Simulation summary

amorphous 5:1:6 indium-gallium-zinc oxide, O atom (bonded to 1 In and 3 Zn at 1.96 to 2.10 Å), undefected host, quenched structure no. 1 by r²SCAN with semicore states (remark: such values missed their lab check; a learned potential made the glass) => quadrupole coupling C_Q of ¹⁷O 4.13 MHz
amorphous 1:2:1 indium-gallium-zinc oxide, O atom (bonded to 1 In and 2 Ga at 1.83 to 2.16 Å), undefected host, quenched structure no. 3 by HSE06 on r²SCAN geometries (remark: such values missed their lab check; a learned potential made the glass) => quadrupole coupling C_Q of ¹⁷O 5.49 MHz
amorphous 4:2:3 indium-gallium-zinc oxide, O atom (bonded to 1 In and 3 Zn at 1.92 to 2.31 Å), undefected host, quenched structure no. 1 by r²SCAN with semicore states (remark: such values missed their lab check; a learned potential made the glass) => quadrupole coupling C_Q of ¹⁷O -1.72 MHz
amorphous 1:3:2 indium-gallium-zinc oxide, O atom (bonded to 2 In and 1 Ga; 2.83 Å from the defect) at interstitial H (charge -1; as a hydroxyl; nearest metals Zn at 2.4 Å, Zn at 2.5 Å, Zn at 2.8 Å, In at 2.9 Å and Ga at 2.9 Å) by r²SCAN (remark: such values missed their lab check; a learned potential made the glass; metals trap two of the electrons, and in HSE06 such forms are almost never as stable as charge +1) => quadrupole coupling C_Q of ¹⁷O 4.43 MHz, field-gradient asymmetry η 0.55
InGaZnO$_4$ in a low-density amorphous state at 5.24 g/cm³, O atom (bonded to 2 In and 2 Zn; 3.74 Å from the defect) at an O vacancy holding two H (charge 0; as two H on metals; the missing O was bonded to 2 In and 2 Zn; nearest metals In at 1.9 Å, In at 2.2 Å, Zn at 2.3 Å, Zn at 2.3 Å and Ga at 3.4 Å) by HSE06 on r²SCAN geometries (remark: such values missed their lab check; a learned potential made the glass) => quadrupole coupling C_Q of ¹⁷O 2.09 MHz
amorphous 2:1:1 indium-gallium-zinc oxide, O atom (bonded to 3 In and 1 Ga; to 2 In and 1 Ga without the defect; 3.04 Å from the defect) at an O vacancy holding one H (charge -1; as H on metal; the missing O was bonded to 3 In and 1 Zn; nearest metals Ga at 1.6 Å, In at 1.7 Å, In at 2.4 Å, Zn at 3.0 Å and In at 3.6 Å) by HSE06 on r²SCAN geometries (remark: such values missed their lab check; a learned potential made the glass; metals trap two of the electrons, and in HSE06 such forms are almost never as stable as charge +1) => quadrupole coupling C_Q of ¹⁷O 4.28 MHz
amorphous In2O3, O atom (bonded to 4 In; 3.35 Å from the defect) at an O vacancy holding one H (charge -1; as H on metal; the missing O was bonded to 3 In; nearest metals In at 1.8 Å, In at 1.9 Å, In at 2.2 Å, In at 3.5 Å and In at 3.5 Å) by LAK on r²SCAN geometries (remark: such values missed their lab check; a learned potential made the glass; it may ionize in a larger cell; metals trap two of the electrons, and in HSE06 such forms are almost never as stable as charge +1) => quadrupole coupling C_Q of ¹⁷O 2.03 MHz
amorphous Ga-Zn oxide (Ga:Zn = 5:1), O atom (bonded to 3 Ga; 2.55 Å from the defect) at interstitial H (charge -1; as H on metal; nearest metals Ga at 1.6 Å, Ga at 2.5 Å, Ga at 2.8 Å, Ga at 3.0 Å and Ga at 3.3 Å) by HSE06 on r²SCAN geometries (remark: such values missed their lab check; a learned potential made the glass; usually not the lowest form at this charge) => quadrupole coupling C_Q of ¹⁷O 5.07 MHz
amorphous In-Ga-Zn oxide (In:Ga:Zn = 5:1:3), O atom (bonded to 2 In and 2 Zn at 2.00 to 2.21 Å), defect-free, quenched sample 4 by LAK on r²SCAN geometries (remark: such values missed their lab check; a learned potential made the glass) => quadrupole coupling C_Q of ¹⁷O -2.94 MHz
amorphous indium-gallium oxide (3:1 In:Ga), O atom (bonded to 3 Ga; 3.58 Å from the defect) at interstitial H (charge -1; as a hydroxyl; nearest metals In at 2.7 Å, In at 2.7 Å, In at 2.7 Å, Ga at 2.8 Å and In at 3.2 Å) by HSE06 on r²SCAN geometries (remark: such values missed their lab check; a learned potential made the glass; metals trap two of the electrons, and in HSE06 such forms are almost never as stable as charge +1; includes a lasting rearrangement of the glass) => quadrupole coupling C_Q of ¹⁷O 7.07 MHz
amorphous In-Ga-Zn oxide (In:Ga:Zn = 4:1:1), O atom (bonded to 2 In, 1 Ga and 1 Zn; 2.91 Å from the defect) at interstitial H (charge +1; as a hydroxyl; nearest metals Ga at 2.4 Å, In at 2.6 Å, In at 2.6 Å, In at 2.9 Å and Ga at 3.2 Å) by HSE06 on r²SCAN geometries (remark: such values missed their lab check; a learned potential made the glass; the sign means little, as η is near 1) => quadrupole coupling C_Q of ¹⁷O -4.48 MHz
amorphous In-Ga-Zn oxide (In:Ga:Zn = 2:1:3), O atom (bonded to 2 In and 1 Ga at 1.85 to 2.24 Å), defect-free, quenched sample 2 by r²SCAN (remark: such values missed their lab check; a learned potential made the glass) => quadrupole coupling C_Q of ¹⁷O 4.70 MHz, field-gradient asymmetry η 0.62